* (010) Ca2SnSe4 surface [No. 55], 5.8 Å thin film: PBEsol electron affinity 4.20 eV